Q: What does r²SCAN give for an O atom (bonded to 1 In, 1 Ga and 1 Zn; 3.67 Å from the defect) at an O vacancy (charge +2; the missing O was bonded to 2 In, 1 Ga and 1 Zn; nearest metals In at 2.0 Å, Zn at 2.1 Å, Ga at 2.3 Å, In at 2.8 Å and In at 2.8 Å) in amorphous InGaZnO4 cooled from the melt at 3 K/ps (remark: not checked against measurements; a learned potential made the glass; includes a lasting rearrangement of the glass; without the cell's charged background, about 0.2 eV higher per unit of positive charge; with the core hole its sign may differ)?
A: The initial-state chemical shift of the O 1s binding energy from its mean in the defect-free film is 0.05 eV and the ΔE_B(O 1s, initial state) with respect to the same site in the defect-free cell is -0.26 eV.